Calculated properties

Crystal  System  Functional  Remark  Result
SiH2N(CH3)2 adsorbed on Si-terminated NbSi2(10-12)  -  rev-vdW-DF2  -  shortest bond from adsorbate N to surface Si 1.92 Å; shortest bond from adsorbate Si to surface Si 2.64 Å; shortest bond from adsorbate Si to surface Nb 2.65 Å; longest C-N bond length within the adsorbate 1.49 Å; N-Si bond length within the adsorbate 1.94 Å; Si-H bond length within the adsorbate 1.50 Å
coherently strained Ti film on bare MgO(100)  -  r2SCAN+rVV10  this method missed its lab check on wetting  energy per atom to add monolayer 1 from the unstrained bulk metal (negative if it wets) 1.16 eV; energy per atom to add monolayer 2 from the unstrained bulk metal -0.20 eV; energy per atom to add monolayer 3 from the unstrained bulk metal 0.06 eV; change in surface energy from the first monolayer, against the bulk metal 2.12 J/m²; binding energy per atom of the first monolayer against free atoms (positive if bound) 3.71 eV
In-Ga-O in the amorphous phase (In:Ga at. ratio 1:2)  O atom (bonded to 1 In and 2 Ga; 2.87 Å from the defect) at an O vacancy holding two H (charge +2; as one H on metal and a hydroxyl; the missing O was bonded to 4 Ga; nearest metals Ga at 1.8 Å, Ga at 2.0 Å, Ga at 2.2 Å, Ga at 2.2 Å and Ga at 3.3 Å)  LAK on r2SCAN geometries  such values missed their lab check; a learned potential made the glass  quadrupole coupling C_Q of ¹⁷O 4.63 MHz
In2O3 (Ia-3) with La on 3.12% of the In sites (9.5×10²⁰ cm⁻³)  periodic array of neutral dopants, site beside 6 O, at the undoped r2SCAN lattice, site symmetry 2, no spin-orbit coupling  TASK on r2SCAN geometries  not checked against measurements; another form is close in energy, and other methods may prefer it  number of free carriers per dopant in the host's bands 0.00